{"compound": "Ba2O6SeSr", "space_group": "Fm-3m", "method": "r²SCAN", "max. phonon frequency [1/cm]": 725, "first moment of the normalized phonon density of states [1/cm]": 313, "Debye temperature from the mean phonon frequency [K]": 600, "widest gap in the phonon density of states [1/cm]": 119, "vibrational zero-point energy [meV atom⁻¹]": 58.2, "isochoric specific heat capacity (298 K) [J/(g K)]": 0.371}